Simulation summary

According to DFT-PBEsol, orthorhombic Ti2La4N4TeS3 in Amm2 (remark: doubtful: the gap is so narrow that the bands may be inverted) has a m_h* (harmonic average over directions) of 0.509 mₑ.

According to DD-RSH-CAM, bridgmanite (MgSiO3) in Pnma has a theoretical maximum bandgap in the neighbourhood of the Fermi energy of 10.26 eV and a theoretical HOMO-LUMO gap of 10.26 eV. Experiment gives MgSiO3 (enstatite, Pbca) a band gap of 8.8 eV (300 K, normal-incidence specular reflectance).

According to TM, a slab cut parallel to the (001) plane of RhSb (about 10 Å thick) has an electron work function of 4.7 eV.

At the hybrid DFT (HSE06) level, Ga substituting for Zn in BaMgZn2Al2 in P-3m1 (1 in 8) shows a ΔE_sub of -0.3 eV.

According to DFT (LDA), the (11-20) surface plane of rhombohedral ZnCaAsH in R-3m (10.2 Å film) (remark: doubtful: it includes the strain energy of another functional's geometry) has a γ_surf of 0.8 J/m^2.

According to DFT (r2SCAN), the (10-10) surface plane of trigonal AlZn2Pd6La3 in P-3m1 (14.7 Å film) has a theoretical VBM–CBM gap of 0.0 eV.

At the DFT-PBEsol level, a neutral Ga vacancy (site 1 of 4) in Sc2TiGa9 in P4/mmm (24-atom cell) shows a mean density of states in a window of roughly ±0.4 eV centred on E_F of 0.367 states/eV per atom.

At the DFT-PBEsol level, In3Al2P4As in C2 shows a lowest zone-centre optic mode frequency (negative when imaginary) of 76.61 cm^-1.

According to DFT-PBEsol, N substituting for O (site 1 of 4) in BaCaSn2O6 in Pmn21 (1 in 24) has a net spin magnetic moment per cell of 1 Bohr magnetons and a maximum atom-resolved spin moment of 0.669 Bohr magnetons.

At the PBEsol+DMFT level, a Ni-on-Cr substitution in cubic CrCaNaH6 in F-43m (1 in 4) shows a maximum PM-phase persistent d-shell moment of 3.236 Bohr magnetons and a largest instantaneous d-shell magnetic moment of 3.420 Bohr magnetons.

At the WC level, a neutral Mn vacancy defect in cubic MnMoNbTa in F-43m (32-atom cell, from the pure elements) (remark: doubtful: it includes the strain energy of another functional's geometry) shows a formation energy of 3.1 eV.

According to DFT (r2SCAN), a neutral Ru-on-Ni antisite in tetragonal Al5Ni4Ru in P4/m (30-atom cell) has a mean density of states in a window of roughly ±0.4 eV centred on E_F of 0.424 states/eV per atom.